Simulation summary

compound; system; method; density of states N(E) averaged over approximately EF ± 0.4 eV [states/eV per atom]; E_strained − E_unstrained [meV/atom]; uniaxial stress (+ tensile, − compressive) [GPa]
T2-V5B2Si; uniaxial strain ∥ [110]: +2%, transverse dimensions constant; PBE; 0.471; 6.092; 8.450